According to r2SCAN+rVV10, Pr4As3 (I-43d, #220) has a R(450 nm) of 34 %, a R(550 nm) of 37 %, a R(633 nm) of 37 % and a R(650 nm) of 37 %.